First-principles data

With HSE06, we obtain for a carbon atom occupying an oxygen lattice site in cubic indium sesquioxide (charge +3, spin 1/2, about C1 symmetry, nucleus: In with 5 O at 2.09 to 2.14 Å, 3.64 Å from the atom with the most spin) (remark: this charge is never the stable one) a CQ(¹¹⁵In) of 227 MHz, an EFG asymmetry (Vxx − Vyy)/Vzz of 0.36, a local spin population from Voronoi analysis of 0.003 electrons and a PAW-sphere s spin population of the atom of 0.002 electrons.